Simulation summary

HSE06 ΔSCF on r2SCAN+rVV10 geometries run on hydroxylated (-111) surface of monoclinic ZrO₂ with 4.5 bridging OH groups per nm², surface Zr atom (bonded to 8 O; 1.9 Å below the adsorbate-free surface's top heavy atom) beside intact adsorbed BF3, surface coverage 0.75 nm⁻² (remark: its lab check passed, but had no case like this; a bond of the surface opens; less sure for a transition metal in a compound) finished: Zr 3d5/2 BE shift from the substrate signal = 0.25 eV